First-principles data

Calculations on monoclinic MnFe$_2$PtPd$_2$ (P2/m) with DFT-PBEsol (remark: not the ground state) yield a DOS within ~0.2 eV of E$_F$ of 0.664 states/eV per atom, a near-E$_F$ spin polarization of -41.84 % and a highest spin magnetic moment among all atomic sites of 3.552 μB.

Calculations on hexagonal Hf$_3$Zr$_3$PtSb$_2$ (P$\bar{6}$2m) (+2% (0001) biaxial strain) with DFT-PBEsol yield a DOS within ~0.2 eV of E$_F$ of 0.532 states/eV per atom and an average in-plane stress (tensile positive) of 4.596 GPa.

Calculations on orthorhombic MgAuSn$_2$ (Cmcm) with DFT-r2SCAN yield a DOS within ~0.2 eV of E$_F$ of 0.389 states/eV per atom.

Calculations on cubic FeIr$_2$Ge (Fm$\bar{3}$m) with AM05 yield a DOS within ~0.2 eV of E$_F$ of 1.468 states/eV per atom, a Fermi velocity averaged over the Fermi surface of 2.009 10⁵ m/s, a near-E$_F$ spin polarization of -59.29 % and a highest spin magnetic moment among all atomic sites of 2.943 μB.

With DFT-HSE06, we obtain for tetragonal Rb$_2$NbBr$_2$I$_4$ (I4/mmm) (remark: doubtful: a missing or small moment may come from starting with too little spin, or none) a DOS within ~0.2 eV of E$_F$ of 0.443 states/eV per atom.

With LAK, we obtain for orthorhombic Pt$_6$InGe (Fmmm) a DOS within ~0.2 eV of E$_F$ of 0.517 states/eV per atom.

With AM05+U, we obtain for rhombohedral DyInSe$_2$ (R$\bar{3}$m) (remark: doubtful: the run may have ended in a false, metastable or unconverged electronic or spin state) a DOS within ~0.2 eV of E$_F$ of 1.515 states/eV per atom, a Fermi velocity averaged over the Fermi surface of 1.272 10⁵ m/s, a near-E$_F$ spin polarization of -79.35 % and a highest spin magnetic moment among all atomic sites of 4.588 μB.

Calculations on hcp niobium with DFT-HSE06 yield a DOS within ~0.2 eV of E$_F$ of 1.042 states/eV per atom and a Fermi velocity averaged over the Fermi surface of 6.253 10⁵ m/s.

With DFT-r2SCAN, we obtain for hexagonal Hf$_4$C$_2$AsSe (P$\bar{6}$m2) (-0.75% (0001) biaxial strain) a DOS within ~0.2 eV of E$_F$ of 0.302 states/eV per atom, a ΔE vs. the undeformed cell of 1.937 meV per atom and an average in-plane stress (tensile positive) of -2.596 GPa.

Calculations on cubic SrIn (Pm$\bar{3}$m) with MS1 yield a DOS within ~0.2 eV of E$_F$ of 0.564 states/eV per atom, a Fermi velocity averaged over the Fermi surface of 7.949 10⁵ m/s and an energy relative to the R$\bar{3}$m phase of -93.46 meV per atom.

With LDA (VWN), we obtain for orthorhombic AuPd$_3$ (Cmmm) a DOS within ~0.2 eV of E$_F$ of 1.537 states/eV per atom and a Fermi velocity averaged over the Fermi surface of 2.671 10⁵ m/s.

With DFT (LDA), we obtain for monoclinic Ni$_2$Cu$_3$Ag$_3$Al$_2$ (Pm) a DOS within ~0.2 eV of E$_F$ of 0.572 states/eV per atom, a near-E$_F$ spin polarization of -5.65 % and a highest spin magnetic moment among all atomic sites of 0.080 μB.

Calculations on hexagonal ZrMnGaC (P$\bar{6}$m2) with DFT-PBEsol yield a DOS within ~0.2 eV of E$_F$ of 0.612 states/eV per atom, a near-E$_F$ spin polarization of -23.08 %, a highest spin magnetic moment among all atomic sites of 1.405 μB, a magnetocrystalline anisotropy K per atom (K > 0 for an easy axis) of -0.065 meV per atom, a magnetocrystalline anisotropy energy density (positive for an easy axis) of -0.770 MJ/m³ and an orbital magnetic moment of the most magnetic element of 0.003 μB.

Calculations on rhombohedral MgHf$_2$N (R$\bar{3}$m) (initial space group R$\bar{3}$m) with DFT-r2SCAN yield a DOS within ~0.2 eV of E$_F$ of 0.508 states/eV per atom and a Fermi velocity averaged over the Fermi surface of 3.914 10⁵ m/s.

Calculations on InAl3N2As2 (Cm) (at 3 GPa) with mBEEF (remark: doubtful: the average over energy may be far from the value at the Fermi level itself, and can even change the other way) yield a DOS within ~0.2 eV of E$_F$ of 0.042 states/eV per atom.

With DFT-PBEsol, we obtain for trigonal MoIr$_3$Si$_5$ (P3m1) a DOS within ~0.2 eV of E$_F$ of 0.185 states/eV per atom, a G$_{Hill}$ of 57.24 GPa, a VRH-averaged elastic modulus E of 157.4 GPa, an elastic stiffness coefficient c$_{11}$ of 294.0 GPa, an elastic stiffness coefficient c$_{12}$ of 171.6 GPa and an elastic stiffness coefficient c$_{13}$ of 155.5 GPa.

Calculations on Ir2NiCu2Al5 (Cm) (+3% biaxial strain in the (010) plane) with BEEF-vdW yield a DOS within ~0.2 eV of E$_F$ of 0.380 states/eV per atom.

Calculations on orthorhombic Hf$_2$Ga$_3$ (Cmcm) with DFT-r2SCAN yield a DOS within ~0.2 eV of E$_F$ of 0.322 states/eV per atom.

With DFT-PBEsol, we obtain for orthorhombic Ag$_7$Cu (Fmmm) a DOS within ~0.2 eV of E$_F$ of 0.274 states/eV per atom, a G$_{Hill}$ of 32.54 GPa, a VRH-averaged elastic modulus E of 89.71 GPa, a VRH Poisson's ratio of 0.379, a polycrystalline longitudinal sound velocity of 3.965 km s⁻¹ and a polycrystalline shear wave velocity of 1.753 km s⁻¹.

Calculations on tetragonal ScRuAl$_5$ (P4/mmm) with DFT-HSE06 yield a DOS within ~0.2 eV of E$_F$ of 0.295 states/eV per atom, a G$_{Hill}$ of 71.89 GPa, a VRH-averaged elastic modulus E of 176.6 GPa, an elastic stiffness coefficient c$_{11}$ of 217.1 GPa, an elastic stiffness coefficient c$_{12}$ of 32.45 GPa and an elastic stiffness coefficient c$_{13}$ of 71.48 GPa.

Calculations on Au2GaPb2 (Cmc21) (-0.75% uniaxial strain along [100]) with DFT-HSE06 yield a DOS within ~0.2 eV of E$_F$ of 0.248 states/eV per atom.

With DFT-PBEsol, we obtain for cubic MnAu$_2$Sn (Fm$\bar{3}$m) a DOS within ~0.2 eV of E$_F$ of 0.314 states/eV per atom, a Fermi velocity averaged over the Fermi surface of 7.837 10⁵ m/s, a near-E$_F$ spin polarization of -36.80 %, a highest spin magnetic moment among all atomic sites of 3.898 μB, a magnetocrystalline anisotropy K per atom (K > 0 for an easy axis) of 0.000 meV per atom and a magnetocrystalline anisotropy energy density (positive for an easy axis) of 0.000 MJ/m³.

Calculations on FeCo5Li2 (I4/mmm) with DFT-PBEsol yield a DOS within ~0.2 eV of E$_F$ of 0.939 states/eV per atom, a near-E$_F$ spin polarization of -61.90 %, a highest spin magnetic moment among all atomic sites of 2.471 μB, a magnetocrystalline anisotropy K per atom (K > 0 for an easy axis) of -0.009 meV per atom, a magnetocrystalline anisotropy energy density (positive for an easy axis) of -0.137 MJ/m³ and an orbital magnetic moment of the most magnetic element of 0.047 μB.

Calculations on V2TiZr2N5 (R3m) with SG4 yield a DOS within ~0.2 eV of E$_F$ of 0.502 states/eV per atom.